First-principles data

| formula | symmetry | system | method | result |
|---|---|---|---|---|
| hexagonal PtZrGe | P6<sub>3</sub>mc | - | TM | density of states within about 0.2 eV of the Fermi level 0.270 states/eV per atom; energy relative to the F-43m structure -33.05 meV/atom |
| hexagonal Cu<sub>3</sub>Sb | P6<sub>3</sub>/mmc | - | MS1 | density of states within about 0.2 eV of the Fermi level 0.252 states/eV per atom |
| cubic ZnMg<sub>3</sub>N | Pm-3m | - | PBEsol+D3(BJ) | density of states within about 0.2 eV of the Fermi level 0.328 states/eV per atom |
| LaAgMgGa4 | P4/mmm | - | SOGGA | density of states within about 0.2 eV of the Fermi level 0.418 states/eV per atom |
| ZnMnSn | P4/nmm | on the lattice of MgMnSn | r²SCAN | density of states within about 0.2 eV of the Fermi level 0.441 states/eV per atom; spin polarisation near the Fermi level -27.96 %; largest spin moment on one atom 4.119 μB |
| CdI2-type VTe<sub>2</sub> | - | - | DFT-LDA | density of states within about 0.2 eV of the Fermi level 0.868 states/eV per atom; mean Fermi velocity 2.484 10⁵ m/s; spin polarisation near the Fermi level 7.02 %; largest spin moment on one atom 0.675 μB |
| tetragonal Al<sub>4</sub>PtRh<sub>3</sub> | P4/mmm | - | GGA-PBEsol | density of states within about 0.2 eV of the Fermi level 0.425 states/eV per atom |
| tetragonal Nb<sub>3</sub>Ta<sub>2</sub>Ti | P4/mmm | +3% [110] uniaxial strain, lateral dimensions fixed | OFR2 | density of states within about 0.2 eV of the Fermi level 1.707 states/eV per atom; energy relative to the unstrained cell 9.694 meV/atom; uniaxial stress, positive in tension 5.997 GPa |
| trigonal NbTaSSe<sub>3</sub> | P3m1 | - | DFT-LDA | density of states within about 0.2 eV of the Fermi level 0.887 states/eV per atom |
| alpha-Pt<sub>2</sub>Si | - | under biaxial strain of -1.2% in the (100) plane | BLYP | density of states within about 0.2 eV of the Fermi level 0.258 states/eV per atom; mean Fermi velocity 10.50 10⁵ m/s; energy relative to the unstrained cell 2.177 meV/atom; mean in-plane stress, positive in tension -1.783 GPa |
| Li2RhSb | F-43m | - | SCAN | density of states within about 0.2 eV of the Fermi level 0.433 states/eV per atom; mean Fermi velocity 7.245 10⁵ m/s |
| tetragonal Bi<sub>2</sub>NiLa | P4/nmm | in the LaPdBi<sub>2</sub> lattice | TASK | density of states within about 0.2 eV of the Fermi level 0.645 states/eV per atom |